Simulation summary

Calculations on the Ti-Nb-Bi compound Ti4Nb2Bi (C2) with DFT (r2SCAN) yield a PDOS(EF) of titanium 3d orbitals per eV per atom of Ti of 1.11, a PDOS(EF) of niobium 4d orbitals per eV per atom of Nb of 0.70, a PDOS(EF) of bismuth 6s orbitals per eV per atom of Bi of 0.019 and a PDOS(EF) of bismuth 6p orbitals per eV per atom of Bi of 0.11.